NbGeAs (P4/nmm), neutral Nb-on-Ge antisite, 24-atom cell, from the pure elements / PET-MAD-S 1.6 (machine-learned potential) / formation energy 1.98 eV
RuIr3O8 (R-3), neutral Ru-on-Ir antisite, 24-atom cell, from the pure elements / DFT-PBEsol / formation energy -0.83 eV
Hf6GaBi2 (P-62m), neutral Hf-on-Bi antisite, 27-atom cell, from the pure elements / OFR2 (remark: doubtful: it includes the strain energy of another functional's geometry) / formation energy 2.36 eV
Y6GaAs2Se3 (C2/m), neutral Ga-on-Se antisite (site 1 of 2), 36-atom cell, from the pure elements / PET-OMAD-S (machine-learned potential) / formation energy 3.12 eV
Sn2PtS6, neutral Sn vacancy defect in a sheet, 27-atom cell, from the pure elements / DFT-HSE06 / formation energy 4.97 eV
MgV2ZrO6 (R3), neutral F interstitial, 40-atom cell, from the pure elements / DFT-PBEsol / formation energy -2.25 eV
Sr3RuO6 (R-3), neutral Sr vacancy defect, 40-atom cell, from the pure elements / r²SCAN+rVV10 (remark: doubtful: it includes the strain energy of another functional's geometry) / formation energy 7.77 eV
CuPt-ordered InGaSb2 (R3m), neutral Sb interstitial, 28-atom cell, from the pure elements / PET-MAD-S 1.6 (machine-learned potential) / formation energy 2.43 eV
ScPtPd6 (P4/mmm), neutral Pt vacancy defect, 32-atom cell, from the pure elements / DFT-PBEsol / formation energy 1.48 eV
ordered CdSe0.8Te0.2 (I-4), neutral Te self-interstitial, 30-atom cell, from the pure elements / r²SCAN+D3(BJ) / formation energy 1.98 eV
BeCdGe2As4 (I-4), neutral Ge-on-As antisite, 32-atom cell, from the pure elements / PET-OMat-S (machine-learned potential) / formation energy 0.70 eV
LuFe2Si2 (I4/mmm), neutral Fe vacancy, 25-atom cell, from the pure elements / DFT-r2SCAN (remark: doubtful) / formation energy 0.46 eV